{"formula": "interfacial W_Ti in TiSi(001)/Si(111)", "case": "1.95·10¹⁴ at./cm²", "xc": "DFT (r2SCAN)", "remark": "an idealized interface; this method failed its lab check", "shift of the electron barrier (doped less clean) [eV]": -0.11}
{"formula": "Te substituting for P at the Au(001)/InP(001) interface", "case": "0.72·10¹⁴ at./cm²", "xc": "DFT (r2SCAN)", "remark": "the Fermi level reaches a band edge; an idealized interface; this method failed its lab check on Si and Ge", "shift of the electron barrier (doped less clean) [eV]": -0.16}
{"formula": "Sb in place of Si at the interface of ZrSi2(010) on Si(001)", "case": "1.69×10¹⁴ per cm²", "xc": "DFT (r2SCAN)", "remark": "an idealized interface; this method failed its lab check", "shift of the electron barrier (doped less clean) [eV]": -0.04}
{"formula": "P in place of Si at the interface of IrSi(001) on Si(111)", "case": "1.3×10¹⁴ per cm²", "xc": "DFT (r2SCAN)", "remark": "an idealized interface; this method failed its lab check", "shift of the electron barrier (doped less clean) [eV]": -0.49}
{"formula": "Au/β-Ga2O3 junction, Au(001) on β-Ga2O3(100), with Si_Ga at the interface", "case": "2.83·10¹⁴ at./cm²", "xc": "DFT (r2SCAN)", "remark": "the Fermi level reaches a band edge; a lone dopant may differ; an idealized interface; this method failed its lab check on Si and Ge", "shift of the electron barrier (doped less clean) [eV]": -0.25}
{"formula": "C in place of Si at the interface of C54-TiSi2(311) on Si(111)", "case": "1.3×10¹⁴ per cm²", "xc": "hybrid DFT (HSE06)", "remark": "another sort of site lies lower; a lone dopant may differ; an idealized interface; the same calculation in r2SCAN failed its lab check", "shift of the electron barrier (doped less clean) [eV]": 0.04}
{"formula": "C substituting for As at the As-terminated ErAs(001)/GaAs(001) interface", "case": "0.78·10¹⁴ at./cm²", "xc": "DFT (r2SCAN)", "remark": "the Fermi level reaches a band edge; an idealized interface; this method failed its lab check on Si and Ge", "shift of the electron barrier (doped less clean) [eV]": 0.01}
{"formula": "B_Si at the Mo(110)/4H-SiC(0001) interface", "case": "1.22·10¹⁴ at./cm²", "xc": "DFT (r2SCAN)", "remark": "a lone dopant may differ; an idealized interface; this method failed its lab check on Si and Ge", "shift of the electron barrier (doped less clean) [eV]": -0.12}
{"formula": "W in place of Ti at the interface of Ti5Si3(0001) on Si(111)", "case": "1.95×10¹⁴ per cm²", "xc": "DFT (r2SCAN)", "remark": "an idealized interface; this method failed its lab check", "shift of the electron barrier (doped less clean) [eV]": -0.03}
{"formula": "Ni in place of Co at the interface of CoSi2(111) on Si(111), type B", "case": "0.65×10¹⁴ per cm²", "xc": "DFT (r2SCAN)", "remark": "an idealized interface; this method failed its lab check", "shift of the electron barrier (doped less clean) [eV]": -0.03}
{"formula": "Te in place of As at the interface of TiN(001) on In0.5Ga0.5As(001)", "case": "0.72×10¹⁴ per cm²", "xc": "DFT (r2SCAN)", "remark": "the Fermi level reaches a band edge; an idealized interface; this method failed its lab check on Si and Ge", "shift of the electron barrier (doped less clean) [eV]": 0.20}
{"formula": "Si(110)/TiSi(010) heterointerface with As atoms occupying Si sites", "case": "1.59·10¹⁴ at./cm²", "xc": "hybrid DFT (HSE06)", "remark": "an idealized interface; the same calculation in r2SCAN failed its lab check", "shift of the electron barrier (doped less clean) [eV]": 0.04}
{"formula": "C49-TiSi2(010)//Si0.5Ge0.5(001) interface, B on Ge/Si site", "case": "0.81·10¹⁴ at./cm²", "xc": "DFT (r2SCAN)", "remark": "another sort of site lies lower; the Fermi level reaches a band edge; an idealized interface; this method failed its lab check", "shift of the electron barrier (doped less clean) [eV]": 0.24}
{"formula": "Sb substituting for Si at the C54-TiSi2(311)/Si(111) interface", "case": "1.3·10¹⁴ at./cm²", "xc": "hybrid DFT (HSE06)", "remark": "an idealized interface; the same calculation in r2SCAN failed its lab check", "shift of the electron barrier (doped less clean) [eV]": -0.14}
{"formula": "S substituting for Si at the C54-TiSi2(311)/Si(111) interface", "case": "1.3·10¹⁴ at./cm²", "xc": "DFT (r2SCAN)", "remark": "a lone dopant may differ; an idealized interface; this method failed its lab check", "shift of the electron barrier (doped less clean) [eV]": -0.03}
{"formula": "Si(111)/Er3Si5(0001) heterointerface with In atoms occupying Si sites", "case": "1.3·10¹⁴ at./cm²", "xc": "hybrid DFT (HSE06)", "remark": "a coarse k-mesh; an idealized interface; the same calculation in r2SCAN failed its lab check", "shift of the electron barrier (doped less clean) [eV]": 0.23}